First-principles data

## wurtzite CoO(0001) with 5.7 bridging OH per nm² (a model of cobalt's native oxide), reaction O-H* + SiMe3(NMe2) → O-SiMe3* + HNMe2 (SiMe3(NMe2) = (dimethylamino)trimethylsilane), 1.40 nm² cell
HSE06-D3(BJ)//r2SCAN+rVV10 results
remark: r2SCAN+rVV10 missed its lab check on barriers; a lower path may exist; the saddle may be that of another motion
energy barrier with respect to the adsorbed state: 1.14 eV
ETS − E(separated reactants): 0.34 eV

## glassy Ga2O3, O atom (bonded to 3 Ga at 1.82 to 2.04 Å), defect-free, quenched sample 1
HSE06 on r2SCAN geometries results
remark: such values missed their lab check; a learned potential made the glass
C_Q (e²qQ/h) of ¹⁷O: 4.91 MHz

## amorphous Al2O3 with 7.2 OH per nm², carrying the product of O-H* + Ru(PhEt)(Et-chd) → O-Ru(PhEt)(Et-chd·H)*, H2 adsorbed, 1.11 nm² cell, gas at 10 Pa
transition-state theory on r2SCAN+rVV10 results
remark: not checked against measurements; one patch of a glass that a learned potential made; the slab has a lower form
log10 θ_mol,eq (fractional, non-reactive) at 250 °C: -7.4

## ZrO2/SiO2 on Si(001), Si atom (bonded to 1 O at 1.64 Å and 3 Si at 2.33 to 2.44 Å; 0.6 Å into the Si from the Si/SiO2 interface at the channel's lower face) in a stack
PBEsol ΔSCF on HSE06 geometries results
remark: atoms' shifts narrowly missed their lab check; one small model of the interface; the frozen core made Si's shifts 12% too large in test molecules
Si 2p CLS vs. mean BE inside the Si: 0.89 eV
Si 2p binding-energy shift in the initial-state approximation, referenced to the mean line inside the silicon: 0.54 eV
ΔBE(Si 2p) from final-state screening (vs. silicon interior average): 0.35 eV

## clean (100)-oriented TiN surface, reaction [C2H5O]* + Ru(EtCp)2 → EtCp* + [C2H5O]Ru(EtCp) (Ru(EtCp)2 = bis(ethylcyclopentadienyl)ruthenium) at a full inhibitor layer of ethanol (bound by EtOH → C2H5O* + ½ H2; 6.7 per nm²), less one molecule per cell,, 1.78 nm² cell, gas at 10 Pa
transition-state theory on optB88-vdW//r2SCAN+rVV10 results
remark: not checked against measurements; a lower path may exist; from a constrained structure, not a true saddle; with estimated vibrations
log10 of the reaction probability per impingement at T = 250 °C: -54.7

## brookite TiO2(100) (Pbca, free-standing slab, 5 cation layers), indexed on a 9.2 × 5.4 × 5.1 Å cell, bare
one-shot HSE06 on r2SCAN+rVV10 orbitals and geometries results
remark: not checked against measurements; these methods wrongly put other TiO2 phases below rutile
formation energy from the bulk rutile polymorph (P42/mnm): 307.4 meV per cation
energy of the parent bulk crystal relative to bulk rutile (P42/mnm): -42.7 meV per cation

## wurtzite AlN, antisite nitrogen on the aluminum sublattice, net spin 0 μB at charge +2 and 1 μB at charge +1
HSE06 hybrid DFT results
remark: a lower electronic state was found; the carrier changes its orbital on the way; such barriers missed their lab check, and real ones can be far lower
height of the crossing point above the initial-state minimum in the configuration coordinate diagram, hole capture at q = +1: 0.04 eV

## perovskite BaTiO3 with 2 Zr for Ti in 8 formula units, one quasi-random cell, stress-free, space group Cm, pseudocubic axes a ≤ b ≤ c
DFT (PBEsol) results
remark: not checked against measurements
lattice parameter along the a axis: 4.021 Å
unit-cell edge length b: 4.021 Å
length of lattice vector c: 4.107 Å
formula-unit volume: 66.39 Å3
mean octahedron–anion–octahedron bond angle: 172.6 °
maximum deviation of the cell angles from 90°: 0.2 °

## Si(100)-(2×1)-H phase with all dimers doubly occupied as H–Si–Si–H, band of the C-C stretch of CH3 bonded to C (mixed with the wag of CH2 bonded to C and Si; one mode per cell) at the reacting site after the step Si-H* + Si(nPr)(OMe)3 → Si-Si(nPr)(OMe)2* + MeOH, 1.2 nm² cell
r2SCAN+rVV10 results
remark: the product may have lower forms
mean length of the bonds involved in the stretch: 1.522 Å
bond-projected interatomic force constant in Cartesian coordinates: 18.5 eV/Å²
relative contribution of the named vibration to the band: 50 %

## Cu (space group Fm-3m), free-standing (111) slab, 1.86 nm thick,, 9 atomic layers, with 9 F atoms/nm² adsorbed in an ordered layer on the top face, 300 K, current along [1-21]
r2SCAN meta-GGA results
remark: not checked against measurements
ballistic conductance per unit width at E − EF = -0.2 eV: 23.8 G₀/nm
ballistic conductance per unit width at E − EF = -0.1 eV: 24.1 G₀/nm
ballistic conductance per unit width at E − EF = +0.1 eV: 22.6 G₀/nm
ballistic conductance per unit width at E − EF = +0.2 eV: 22.3 G₀/nm

## In on B's site beside an adatom of H in free-standing monolayer h-BN
dielectric-dependent range-separated hybrid r2SCAN results
remark: the conduction band edge is a weakly bound state; such values missed their lab check
(0/+1) CTL below the CBM: 6.82 eV
(-1/0) CTL below the CBM: 3.47 eV

## the reaction Rh(acac)(CO)* → Rh(CO)* + acac* on Rh(211), acac: acetylacetonate
rev-vdW-DF2 results
breaking Rh-O bond distance at the TS: 2.96 Å
modulus of the imaginary harmonic frequency of the transition structure on a rigid slab: 60 cm^-1
net adsorbate charge at the transition state from Bader analysis: -0.71 e
ΔZPE‡ (forward): -0.01 eV

## α-cristobalite SiO2(101) surface with 4.9 single silanol groups per nm², band of the antisymmetric Hf-O stretch of O bonded to C and Hf (one mode per cell) at the reacting site after the step O-H* + Hf(OMe)4 → O-Hf(OMe)3* + MeOH, 1.6 nm² cell
r2SCAN+rVV10 results
remark: such values missed their lab check in r2SCAN+rVV10; the product may have lower forms; less sure, as it couples to atoms that were held
harmonic wavenumber: 467 cm^-1
harmonic freq. (deuterated, H → D): 447 cm^-1

## germanium (100)-(2×1) surface, dimer dangling bonds each saturated by one H, reaction Ge-H* + WF6 → Ge-WF5* + HF (ligand exchange on a hydrogen-ended surface), 1.28 nm² cell
r2SCAN+rVV10 results
TS distance between the H and F atoms that become bonded: 1.20 Å
TS distance between the W and Ge atoms that become bonded: 2.99 Å
TS bond length of the Ge–H bond that is cleaved: 1.79 Å
TS bond length of the W–F bond that is cleaved: 2.11 Å
lower bound on the magnitude of the imaginary frequency at the transition state: 805 cm^-1

## rutile MgF2, chlorine replacing fluorine
DD-RSH-CAM results
remark: a charge may not be stable; the host's gap may be too wide
(0/+1) CTL above the VBM: 4.58 eV
(0/+1) CTL below the CBM: 9.63 eV

## reaction H2* → 2 H* on Ru(0001) precovered with 1.3 cymene per nm², 1.59 nm² cell, cymene: p-cymene
harmonic transition-state theory on RPBE//rev-vdW-DF2 results
lg(k_rev/s⁻¹) at 300 °C, site-normalised, unit coverages: 7.1
log10 of the reactive sticking probability at 300 °C, assuming no blocking by the layer: -0.3

## amorphous oxide with a metal composition of In:Ga:Zn = 1:1:2, In atom (bonded to 5 O; 3.95 Å from the defect) at interstitial H (charge -1; as a hydroxyl; nearest metals Zn at 2.3 Å, Zn at 2.4 Å, In at 2.5 Å, Ga at 2.6 Å and Ga at 2.8 Å)
r2SCAN meta-GGA results
remark: not checked against measurements; a learned potential made the glass; it may ionize in a larger cell; metals trap two of the electrons, and in HSE06 such forms are almost never as stable as charge +1; without the cell's charged background, about 0.2 eV higher per unit of positive charge; with the core hole its sign may differ
initial-state indium 1s core-electron binding energy minus its mean value in the film without defects: 0.13 eV
initial-state indium 1s core-electron binding energy minus that of the same atom without the defect: 0.02 eV

## the second transition state in the aqueous cleavage of the Si-N bond of Si(OH)2-NH in the ring Si(OH)2NH(SiH2NH)3 (a cluster model of silicon nitride) by H3PO4, 3 further explicit waters, etchant at 1 mol/L, associative path; at this point: Si-N breaks
ωB97M-V/SMD//B3LYP-D4 results
bond order (Wiberg) of the Si–N linkage to the departing fragment: 0.14
charge of the central Si in Knizia's intrinsic atomic orbital scheme: 1.85 e
q_IAO(leaving N): -1.00 e

## gaseous RuEt(CO), name: carbonyl(ethyl)ruthenium
binary-encounter-Bethe (BEB) theory on Hartree-Fock orbitals with an ωB97M-V threshold results
remark: not checked against measurements; Hartree-Fock's electronic state may differ from DFT's
total electron-impact ionization cross section at the peak: 14.5 Å²
energy of the electron-impact ionisation cross-section maximum: 78 eV

## [Co(CH4N2O)(H2O)5]2+ in water, octahedral, quartet, ligand bound by 1 carbonyl O; ligand, in any protonation state: urea
B3LYP-D4/C-PCM with no outer waters results
O–H bond length for the most positively charged H: 0.971 Å
zero-point vibrational energy (ZPVE): 490.4 kJ mol⁻¹
number of atoms coordinated to Co: 6

## W (space group Im-3m), in shear on (123) along [11-1], other stresses relaxed
r2SCAN meta-GGA results
remark: this method missed its lab check
τ_ideal (true shear stress, first peak): 21.5 GPa
normalized ideal shear strength τ_max/G: 0.124

## the aqueous cleavage of the Si-Ge bond of SiH2(GeH3)-GeH3 (a cluster model of SiGe) by F⁻, 3 further explicit waters, etchant at 1 mol/L, an alternative to the lowest path found, associative path
r2SCAN-D4/SMD//B3LYP-D4 results
remark: this method missed its lab check; rough, as a constrained structure stands in for a saddle; ωB97M-V's barriers for Ge and SiGe are far above those from measured etch rates
Gibbs free energy barrier at 25 °C (largest rise from the reactants or any preceding minimum): 77.9 kJ mol⁻¹

## LuPtAs (space group P63/mmc)
r2SCAN meta-GGA results
unit-cell edge length a: 4.234 Å
length of lattice vector c: 14.892 Å

## bixbyite In2O3, nitrogen–vacancy defect pair (N_O–V_In), in its lowest form at each charge
HSE06 hybrid DFT results
remark: an unsure charge correction; not checked against measurements
relaxation volume ΔV_rel of the +4 charge state, Fermi energy at the valence band edge: 13.4 Å3
relaxation volume for q = +4, EF at the CBM: 37.2 Å3